First-principles data

HISS run on substitutional Cl on the O site in amorphous In-Zn-O (In:Zn = 2:1), oxygen position formerly bound to four indium atoms at 2.13, 2.17, 2.18 and 2.24 Å, Fermi level at the bottom of the conduction band, relative to half a molecule each of Cl2 and O2 (remark: a learned potential made the glass; not checked against measurements; one site in one model) finished: formation energy at charge +1 = 1.84 eV
RPBE-D3//r2SCAN+rVV10 run on atomic Cl adsorbed on diamond(111), with one H on each top C atom, coverage of 1.14 × 10¹⁴ cm⁻² (remark: not checked against measurements; the gap nearly closes, so it's sensitive to the cell and method) finished: adsorption energy (negative if bound) = -1.33 eV, adsorption energy relative to ½ Cl2 = -0.03 eV
transition-state theory on ωB97M-V//r2SCAN+rVV10 run on hydroxylated ZrO2(-111) in the monoclinic phase, with 4.5 bridging OH/nm², reaction [C2H3O2]* + Ru(tmm)(CO)3 → [C2H3O2]Ru(tmm)(CO)2* + CO (Ru(tmm)(CO)3 = tricarbonyl(trimethylenemethane)ruthenium) at a full inhibitor layer of acetic acid (bound by AcOH + OH* → C2H3O2* + H2O; 4.5 per nm²), 10 Pa gas pressure, 1.33 nm² cell (remark: not checked against measurements; with estimated vibrations) finished: Arrhenius activation energy for reaction from the adsorbed state (250 °C) = 1.93 eV, log10[k(250 °C)/s⁻¹] for the adsorbed precursor state reacting = -5.5, log10(k_−1/s⁻¹) for the reverse step at 250 °C = 7.7, EA (Arrhenius) for volatile product desorption at 250 °C = 0.41 eV, log10 k_des (k_des in s⁻¹) for the gaseous product at 250 °C = 10.2, log10 of the reactive sticking coefficient at 250 °C = -15.8
CCSD(T)//ωB97X-D3(BJ) run on formation of the MoHF3⁺/H⁻ ion pair in electron collisions with free MoH2F3 molecules (remark: not checked against measurements) finished: thermochemical onset at 0 K = 10.59 eV
rev-vdW-DF2 run on reaction SiOC(CH3)(CHC(CH3)(O))* → acac* + Si* on Si-terminated NiSi2(111), acac: acetylacetonate finished: TS O···Si distance (bond cleavage) = 1.90 Å, magnitude of the imaginary frequency at the transition state in the rigid-slab approximation = 92 cm^-1, net atomic Bader charges summed over the adsorbate in the transition state = -0.72 e, ZPE difference between transition state and initial state = -0.06 eV
a mean-field microkinetic model on r2SCAN+rVV10//rev-vdW-DF2 (worse than guessing on published processes) run on thermal ALD of Al3Sc on Al/Sc-terminated Al3Sc(111) from Sc(Me-amd)3, then Al(CH3CH(CH2)CH3)3, doses: 10 Pa for 2 s then 100 Pa for 10 s, with 5 s purges, Me-amd: N,N'-dimethylacetamidinate (remark: this model missed its lab check; the precursor already loosens a ligand as it lands; the model has no sink for the precursor's carbon, so any that stays limits growth; saturation is unsure, as dense layers rebuild the surface; the cycles deposit an excess of the co-reactant's metal, with solid AlN favoured; the co-reactant alone keeps depositing its own metal) finished: net Al GPC at 200 °C = 4.2 atoms/nm², net Sc GPC at 200 °C = 0.00 atoms/nm², net Al GPC at 300 °C = 820 atoms/nm², net Sc GPC at 300 °C = 0.00 atoms/nm², net Al GPC at 400 °C = 37000 atoms/nm², net Sc GPC at 400 °C = 0.00 atoms/nm²
optB88-vdW//rev-vdW-DF2 run on an adlayer of CH3O on Si-terminated Mo3Si(110), 1.35 nm² cell (remark: not checked against measurements) finished: Ē_f per adsorbate (θ = 0.7 nm⁻², zero of energy: CH4(g), H2O(g), H2(g)) = 0.10 eV, Ē_f per adsorbate (θ = 3.0 nm⁻², zero of energy: CH4(g), H2O(g), H2(g)) = 0.12 eV, Ē_f per adsorbate (θ = 5.9 nm⁻², zero of energy: CH4(g), H2O(g), H2(g)) = 0.09 eV, Ē_f per adsorbate (θ = 7.4 nm⁻², zero of energy: CH4(g), H2O(g), H2(g)) = 0.11 eV, Ē_f per adsorbate (θ = 8.9 nm⁻², zero of energy: CH4(g), H2O(g), H2(g)) = 0.23 eV, Ē_f per adsorbate (θ = 9.6 nm⁻², zero of energy: CH4(g), H2O(g), H2(g)) = 0.34 eV
r2SCAN+rVV10 run on porous organosilicate glass (SiCOH) with a CH3:Si ratio of 2:3 (Si27C18O45H54 model), reaction Si-O + NH3 → Si-NH2 + H-O of one molecule with one Si-O bond, at one 1.63 Å bond picked for a low product, with the attacked Si bonded to 3 O and 1 C, and the leaving O to 2 Si at an angle of 138° to the bond, before the molecule comes (remark: the glass is a bond-switching model) finished: net atomic charge on the attacked Si (Bader) = 3.16 e, leaving O Bader charge = -1.64 e
hybrid DFT (HSE06) run on w-aluminium nitride, Ge-for-N substitution (Ge_N), total spin moment of 3 μB in the +2 charge state and 2 μB in the +1 charge state (remark: such values missed their lab check) finished: 0 K emission peak width (FWHM) for capture of a CBM electron by the +2 charge state = 0.50 eV, emission linewidth at 0 K for hole capture by the +1 charge state = 0.48 eV
optB88-vdW//r2SCAN+rVV10 run on β-Si3N4(0001) surface terminated with 6.0 OH nm⁻² and 6.0 NH nm⁻², reaction N-H* + Ru(EtCp)(NC4H4) → N-Ru(EtCp)* + pyrrole (Ru(EtCp)(NC4H4) = (ethylcyclopentadienyl)(pyrrolyl)ruthenium), simulation cell cross-section 1.50 nm² (remark: not checked against measurements; other bonds change too; the slab has a lower form) finished: energy change of reaction from isolated reactants to adsorbed products = 0.02 eV, reaction energy from the separated reactants to the separated products = 0.86 eV, energy of desorption of the volatile product = 0.84 eV
DFT (r2SCAN) run on lutetium monosilicide (LuSi) (space group No. 63) (remark: not checked against measurements) finished: PDOS_Lu-s(EF)/ΣPDOS(EF) = 2 %, Lu p-orbital share of the PDOS at EF = 2 %, Lu d-state weight in the summed PDOS at EF = 75 %, PDOS_Si-s(EF)/ΣPDOS(EF) = 1 %, Si p-orbital share of the PDOS at EF = 18 %, Si d-state weight in the summed PDOS at EF = 2 %
r2SCAN+rVV10 run on OH-terminated amorphous TiO2 (4.1 groups/nm²) bearing Ru(dmbd)(CO)2* formed from Ru(dmbd)(CO)3 by CO elimination, H2 adsorbed, simulation cell cross-section 1.46 nm² (remark: not checked against measurements; one patch of a glass that a learned potential made) finished: non-dissociative adsorption energy (negative if bound) = -0.25 eV
PBE0-D3(BJ)//ωB97X-D3(BJ) run on RuCl2(CO)3···Si2H6 precursor complex on the gas-phase silylation pathway to Ru(SiH3)Cl(CO)3 + SiH3Cl, singlet spin state (remark: not checked against measurements) finished: H_rel (298 K, separated reactants as zero) = -71.4 kJ/mol
transition-state theory on rev-vdW-DF2//r2SCAN+rVV10 run on clean (001) surface of C54-TiSi2, reaction EtOH → OEt* + H* (by O-H scission; EtOH = ethanol), 10 Pa gas pressure, 1.57 nm² cell (remark: this method missed its lab check on sticking probabilities; assumes that the H is carried off; other bonds change too; the slab has a lower form) finished: log10 of the net turnover frequency in s⁻¹ at 150 °C, neglecting competing reactions = 4.6, log10 of the net turnover frequency in s⁻¹ at 250 °C, neglecting competing reactions = 4.5, log10 of the net turnover frequency in s⁻¹ at 350 °C, neglecting competing reactions = 4.5, log10 of the net turnover frequency in s⁻¹ at 450 °C, neglecting competing reactions = 4.5
r2SCAN+rVV10 run on Y-doped wurtzite Zn0.67Mg0.33O with Y on 8.33% of cation sites and charge-compensating vacancies on 4.17% of cation sites, zero external stress, random alloy modelled by one Zn26Mg16Y4O48 SQS (remark: the same calculation in HSE06 missed its lab check) finished: calculated electronic band gap (counting any defect levels) = 2.00 eV
RPBE on r2SCAN geometries run on wolfram (W) (space group No. 229), substitutional Ru dopant (Ru_W) (remark: not checked against measurements) finished: Ru defect formation energy (reference: elemental bulk Ru) = 0.81 eV
PBEsol + spin-orbit coupling + Landauer transport run on asymmetric 48.9° grain boundary (1 -4 0)/(-10 -2 7) (Σ51) in CsCl-type IrAl (remark: the same calculation in r2SCAN missed its lab check on pure metals' clean boundaries; may not be converged) finished: AR = 8.75 fΩ m², average electron reflection coefficient, incident from the (1 -4 0) grain = 73.3 %, average electron reflection coefficient, incident from the (-10 -2 7) grain = 73.0 %, Landauer conductance per unit cross-sectional area = 0.08358 ×10¹⁵ S/m²
HSE06 (partly with r2SCAN force constants) + T-matrix and Boltzmann transport run on zinc-blende AlAs (space group F-43m), W on Al's site, charge +1, 2 unpaired electrons, no free-carrier scattering (remark: the same calculation in r2SCAN missed its lab check on dopants that give free carriers; the defect's scattering is probably a little low; leaves out scattering by the defect's spin or reorientation) finished: lattice thermal conductivity (LTC) with 1 × 10^17 defects/cm^3 at T = 300 K = 99.4 W/m-K, κ_lat(300 K) at a defect concentration of 1×10¹⁸ cm⁻³ = 93.9 W/m-K, 300 K lattice thermal conductivity at a defect density of 1E19 cm-3 = 69.1 W/m-K, 300 K lattice thermal conductivity at a defect density of 1E20 cm-3 = 30.0 W/m-K, lattice thermal conductivity at 300 K for a defect concentration of 1 × 10²¹ cm⁻³ = 9.47 W/m-K
dielectric-dependent range-separated hybrid r2SCAN run on substitutional Co on the Se site in freestanding 2H-MoSe2 monolayer (remark: such values missed their lab check) finished: (1+/0) CTL above the VBM = 0.81 eV, (1+/0) CTL below the CBM = 1.63 eV, CTL (+1/0) w.r.t. vacuum = -5.18 eV, (0/1-) CTL above the VBM = 1.91 eV, (0/1-) CTL below the CBM = 0.52 eV, CTL (0/-1) w.r.t. vacuum = -4.07 eV
DD-PBE0 on HSE06 geometries run on c-indium sesquioxide, H–F defect pair (H_i–F_i), charge +1, spin 1/2, about C1 symmetry, nucleus: O with 4 In at 2.22 to 2.27 Å and 1 O at 2.45 Å, with the most spin (remark: the defect's images may have set the spin's place) finished: a_iso(¹⁷O) = -28.3 MHz, axial component of the ¹⁷O hyperfine tensor, (A∥ − A_iso)/2 = -71.2 MHz, ¹⁷O quadrupolar coupling constant CQ = -8.51 MHz, integrated spin magnetization in the atom's Voronoi volume = 0.441 electrons
PBE0-D3(BJ)/SMD//B3LYP-D4 with no outer waters run on aqueous conversion of [Cu(SO4)(H2O)5] (octahedral, doublet, ligand bound by 1 sulfuryl O) to [Cu(SO4)(H2O)3] (square pyramidal, doublet, ligand bound by 2 sulfuryl O), balanced by liquid water; ligand, in any protonation state: sulfate (remark: not checked against measurements) finished: standard free energy change ΔG° at 25 °C = -3.1 kJ/mol
r2SCAN + a Boltzmann size-effect model run on CaCo2Si2 (space group No. 139), (101) surface orientation, [010] transport direction, no grain boundaries, purely diffuse surface scattering (remark: not checked against measurements; its bulk resistivity comes from a calculation that missed its lab check) finished: film resistivity ρ at t = 5 nm, T = 295 K = 34.4 μΩ·cm, film resistivity ρ at t = 10 nm, T = 295 K = 24.4 μΩ·cm, film resistivity ρ at t = 20 nm, T = 295 K = 19.0 μΩ·cm
r2SCAN with semicore states run on a-InGaZnO (In:Ga:Zn = 1:3:6), O atom (bonded to 1 Ga and 3 Zn at 1.87 to 2.43 Å), quenched, defect-free, sample ID 3 (remark: such values missed their lab check; a learned potential made the glass) finished: ¹⁷O quadrupole coupling C_Q (eQV_zz/h) = 3.50 MHz
PBEsol on r2SCAN geometries run on indium(III) nitride (InN) (space group No. 186), Sc substituting for In at the I2 intrinsic stacking fault on (0001), charge state 0 (remark: not checked against measurements) finished: segregation energy at the site closest to the fault plane (negative = bound) = 0.050 eV, ΔE_seg (most favorable site near the fault, negative = segregation favored) = 0.005 eV